Simulation summary

compound, space group, case, method, remark, result
InGaNAs, R3m, biaxially strained by +1% in the (11-20) plane, DFT-LDA, doubtful, strain-induced change in total energy 1.202 meV/atom
Cr3MnSe4, P2/m, uniaxially strained by +3.6% along [100], PET-OMat-S (machine-learned potential), -, strain-induced change in total energy 4.208 meV/atom; uniaxial stress σ (positive in tension) 2.057 GPa
AgAl4, P-6m2, biaxially strained by +2% in the (11-20) plane, PET-MAD-S 1.6 (machine-learned potential), -, strain-induced change in total energy 5.268 meV/atom; mean in-plane stress (negative in compression) 2.592 GPa
aluminum orthotantalate (AlTaO4), C2/m, biaxially strained by -3.6% in the (001) plane, GGA-PBE, -, strain-induced change in total energy 39.34 meV/atom; mean in-plane stress (negative in compression) -15.25 GPa
ordered In0.5Ga0.5N, P3m1, biaxially strained by +1.5% in the (0001) plane, MACE-MPA-0 (machine-learned potential), -, strain-induced change in total energy 4.472 meV/atom; mean in-plane stress (negative in compression) 3.399 GPa
ordered ZnGa0.5Al1.5O4, Cm, biaxially strained by -1.5% in the (001) plane, MACE-MPA-0+D3(BJ) (machine-learned potential), -, strain-induced change in total energy 3.617 meV/atom; mean in-plane stress (negative in compression) -3.804 GPa
Sn8C7Ge, P3m1, biaxially strained by +1.6% in the (0001) plane, rev-vdW-DF2, doubtful, strain-induced change in total energy 6.271 meV/atom
ordered Ta0.25Nb0.75N, Pmm2, biaxially strained by -2% in the (001) plane, GGA-PBE, doubtful, strain-induced change in total energy 18.24 meV/atom
Ti2TaNi2PdGe3, Amm2, biaxially strained by -0.75% in the (001) plane, GGA-PBEsol, -, strain-induced change in total energy 1.622 meV/atom; mean in-plane stress (negative in compression) -2.283 GPa
Ba3Ti2SnO9, P4/mmm, "+2.4% biaxial strain in the (100) plane, other dimensions held", GGA-PBE, -, strain-induced change in total energy 15.48 meV/atom; mean in-plane stress (negative in compression) 7.509 GPa
La2Cl3I3, Amm2, "+1.5% uniaxial strain along [100], other dimensions held", MACE-MPA-0+D3(BJ) (machine-learned potential), -, strain-induced change in total energy 1.142 meV/atom; uniaxial stress σ (positive in tension) 0.726 GPa
rutile vanadium(IV) oxide, P4_2/mnm, biaxially strained by +0.8% in the (001) plane, SevenNet-0 (machine-learned potential), -, strain-induced change in total energy 1.476 meV/atom; mean in-plane stress (negative in compression) 0.577 GPa
ordered Sn1.5Ge1.5N4, P-6, biaxially strained by +2% in the (0001) plane, PET-MAD-S 1.6 (machine-learned potential), -, strain-induced change in total energy 9.361 meV/atom; mean in-plane stress (negative in compression) 5.274 GPa
BiSb3S6, -, "sheet, +0.8% biaxial strain in its plane", MACE-MPA-0 (machine-learned potential), doubtful: it relaxed to a cell whose proportions differ from the given one's by over 8%, strain-induced change in total energy 0.408 meV/atom; average in-plane stress (tensile positive) 0.278 N/m
barium metatitanate (BaTiO3), Amm2, "[100] axis strained by +4.5%, remaining dimensions unchanged", rigid-ion Morse (force field), doubtful, strain-induced change in total energy 16.01 meV/atom; uniaxial stress σ (positive in tension) 8.250 GPa
germanium(II) selenide (GeSe), -, "2D sheet, -1% in-plane uniaxial strain perpendicular to the shortest lattice vector", PET-OMAD-S (machine-learned potential), -, strain-induced change in total energy 0.231 meV/atom; uniaxial stress (tension positive) -0.183 N/m
Tl2Te5, I4/m, biaxially strained by +1.6% in the (110) plane, PET-OMat-S+D3(BJ) (machine-learned potential), -, strain-induced change in total energy 2.442 meV/atom; mean in-plane stress (negative in compression) 0.708 GPa
rutile TiO2, P42/mnm, "+2% uniaxial strain along [100], other dimensions held", Buckingham (force field), -, strain-induced change in total energy 3.956 meV/atom; uniaxial stress σ (positive in tension) 6.172 GPa
Hf4NbN5, I4/mmm, +2.4% biaxial (100) strain at constant perpendicular cell length, PET-OMat-S (machine-learned potential), -, strain-induced change in total energy 23.49 meV/atom; mean in-plane stress (negative in compression) 12.82 GPa
Ta3VO10, Pm, +2% uniaxial strain along [100], PET-OMat-S (machine-learned potential), -, strain-induced change in total energy 3.169 meV/atom; uniaxial stress σ (positive in tension) 3.465 GPa
MnCoNi6, P4/mmm, -0.8% biaxial strain in the (001) plane, SevenNet-0 (machine-learned potential), -, strain-induced change in total energy 0.915 meV/atom; mean in-plane stress (negative in compression) -1.644 GPa
antiperovskite tetracobalt nitride, -, uniaxially strained by +2.4% along [111], SevenNet-l3i5 (machine-learned potential), -, strain-induced change in total energy 2.285 meV/atom; uniaxial stress σ (positive in tension) 2.949 GPa
Au2Ag3In3, Pmm2, "[100] axis strained by -4.5%, remaining dimensions unchanged", GGA-PBEsol, doubtful, strain-induced change in total energy 16.42 meV/atom
Co3Ni2Si10, R-3m, -4.5% biaxial (11-20) strain at constant perpendicular cell length, GFN1-xTB (tight binding), -, strain-induced change in total energy 62.31 meV/atom; mean in-plane stress (negative in compression) -18.11 GPa
FePt2Ni9, P4/mmm, uniaxially strained by -2% along [001], PET-OMat-S (machine-learned potential), -, strain-induced change in total energy 2.253 meV/atom; uniaxial stress σ (positive in tension) -2.988 GPa
YPbPS, P4/mmm, -4.5% biaxial (001) strain at constant perpendicular cell length, PW91, -, strain-induced change in total energy 72.75 meV/atom; mean in-plane stress (negative in compression) -11.72 GPa
TiNb2MoCo8, P-4m2, +2% biaxial (100) strain at constant perpendicular cell length, PET-OMat-S (machine-learned potential), -, strain-induced change in total energy 13.65 meV/atom; mean in-plane stress (negative in compression) 8.230 GPa
ordered Hf0.5Zr0.5S2, -, "2D sheet, uniaxial Δa/a_0 = +1.2%, with a the shortest lattice vector", DFT-LDA, -, strain-induced change in total energy 1.379 meV/atom; uniaxial stress (tension positive) 0.981 N/m
Ni4GeSi3, Pm, +1.5% biaxial strain in the (001) plane, GFN1-xTB (tight binding), doubtful: it relaxed to a cell whose proportions differ from the given one's by over 8%, strain-induced change in total energy 2.091 meV/atom; mean in-plane stress (negative in compression) 1.735 GPa
beta-tridymite silicon(IV) oxide, -, biaxially strained by -2.4% in the (0001) plane, Vashishta (force field), -, strain-induced change in total energy 5.158 meV/atom; mean in-plane stress (negative in compression) -2.036 GPa
NaBaCeSbO6, F-43m, uniaxially strained by -1% along [111], SevenNet-l3i5+D3(BJ) (machine-learned potential), -, strain-induced change in total energy 0.365 meV/atom; uniaxial stress σ (positive in tension) -1.037 GPa
HgZnS2, P63mc, +0.8% uniaxial strain along [11-20], WC, -, strain-induced change in total energy 0.193 meV/atom; uniaxial stress σ (positive in tension) 0.347 GPa